Simulation summary

DFT-PBEsol gives trigonal Ac3O4(0001) surface (#164) an E_surf of 0.60 J/m^2.
DFT-r2SCAN predicts that orthorhombic LuTi2N2(001) surface (#71) has an E_surf of 1.90 J/m^2.
DFT-r2SCAN gives the (331) surface of MnRuTe (F-43m) an E_surf of 1.09 J/m^2.
r2SCAN+rVV10 predicts that monoclinic bismuth disulfide(31-2) surface (#12) has an E_surf of 0.45 J/m^2.